[r²SCAN on r²SCAN+rVV10 geometries] freestanding 6-cation-layer (100) slab cleaved from bulk C2/m β-Ga2O3, Sc-doped, 1 Sc for Ga per 35 Å² cell, dopants in the second cation plane, bare, 2 × 1 lateral supercell, indexing cell 12.2 × 3.0 × 5.8 Å (remark: the same calculation in r2SCAN+rVV10 missed its lab check): energy of segregation from the centre of the film (negative if favourable) = -0.063 eV per Sc
[LDA on r²SCAN+rVV10 geometries] unsupported 6-cation-layer (100) slab cleaved from ferroelectric o-ZrO2 (Pca21), polarization axis c, 1×2 in-plane supercell, no surface passivation, 2 Zr replaced by Sc plus 1 O vacancy per 51 Å², substitution one cation layer below the outermost (remark: the same calculation in r2SCAN+rVV10 missed its lab check; includes a move of the O vacancy to the surface; includes a rearrangement of a face with the dopants in the middle): energy of segregation from the centre of the film (negative if favourable) = -0.247 eV per Sc